Simulation summary

At the DFT (PBEsol) level, a neutral Ge vacancy in GeSi7 (R3) (32-atom cell) shows an average DOS within approximately ±0.4 eV of the Fermi level of 0.186 states/eV per atom.
At the PBE+D3(BJ) level, a Se_Te center (site 3 of 4) in monoclinic molybdenum(IV) telluride (1 in 16) shows an average DOS within approximately ±0.4 eV of the Fermi level of 0.364 states/eV per atom.
At the DFT (PBEsol) level, N substituting for C (next to 4 Si) in TaSiC2 (P63mc) (12.5% N) shows an average DOS within approximately ±0.4 eV of the Fermi level of 0.307 states/eV per atom.
According to DFT (PBEsol), an O_N center (next to 2 Nb and 4 Ta) in TaNb3CN3 (Pmm2, #25) (16.7% O) has an average DOS within approximately ±0.4 eV of the Fermi level of 0.248 states/eV per atom.